crystal & symmetry & system & theory & remark & result \\
\hline
orthorhombic AlCu$_3$Ti$_2$ & Cmmm & - & HSE & - & N(E) within ~0.2 eV of E$_F$ 0.401 states/eV per atom; spin polarisation near the Fermi level 15.27 %; maximum atom-resolved spin moment 0.834 Bohr magnetons \\
orthorhombic Hf$_2$LaKO$_6$ & Amm2 & - & HSE06@PBE & - & calculated bandgap 5.48 eV \\
monoclinic Co$_4$Nb$_3$TaP$_4$ & Pm & - & M11-L & - & N(E) within ~0.4 eV of E$_F$ 0.652 states/eV per atom \\
orthorhombic Cr$_4$C$_3$O & Cmmm & - & SevenNet-0 (machine-learned potential) & doubtful: it relaxed to a cell whose proportions differ from the given one's by over 8% & volume per atom 9.1 A^3/atom \\
orthorhombic Ga$_2$BaO$_4$ & Pnma & - & MN12-SX & - & calculated bandgap 3.93 eV \\
C14H16N2O6 & P-1 & - & r2SCAN+D3(BJ)-ATM & - & calculated lowest direct band-gap energy E$_{dir}$ 2.023 eV \\
tetragonal NiCaN & P4/mmm & -1.6% [001] uniaxial strain & mTASK & - & N(E) within ~0.2 eV of E$_F$ 0.403 states/eV per atom; mean carrier speed at the Fermi energy 5.639 10⁵ m/s \\
tetragonal CuTl$_2$Cl$_2$Br$_2$ & I4/mmm & +2% isotropic strain within the (110) plane & r²SCAN & - & (110) out-of-plane strain -0.899 % \\